DFT results

## underdense amorphous InGaZnO4 of density 5.53 g/cm³, nearest metal to an H on metal at an O vacancy holding one H (charge -1; with two electrons trapped on metals)
r2SCAN ΔSCF results
remark: not checked against measurements; a learned potential made the glass; without the cell's charged background, about 0.2 eV higher per unit of positive charge; some sites may ionize in a larger cell; most sites include a lasting rearrangement of the glass; most sites are probably less stable than at charge +1
Zn 2p core-level shift (CLS) averaged over 5 Zn sites and referenced to the mean Zn binding energy in the defect-free film: 0.23 eV
Zn 2p XPS binding-energy shift from the element's average in the defect-free film (lowest of 5 sites occupied by Zn): -0.10 eV
Zn 2p BE shift vs. the defect-free film's Zn mean (highest of 5 sites occupied by Zn): 0.45 eV